Computed values

At the HSE06 on r²SCAN geometries level, an O atom (neighbours Zn at 1.91 Å (which has 4 O), Zn at 1.95 Å (3 O), Zn at 2.05 Å (4 O), In at 2.23 Å (5 O); 2.68 Å from the defect) at an O vacancy (charge 0; the missing O was bonded to 2 In, 1 Ga and 1 Zn; nearest metals Ga at 1.6 Å, In at 1.9 Å, Zn at 2.0 Å, In at 2.3 Å and In at 3.6 Å) in non-crystalline InGaZnO4 formed by cooling at 270 kelvin per picosecond (remark: such values missed their lab check; a learned potential made the glass) shows a ¹⁷O NMR quadrupolar coupling parameter C_Q of 2.64 MHz and an asymmetry parameter η of the electric field gradient tensor of 0.33.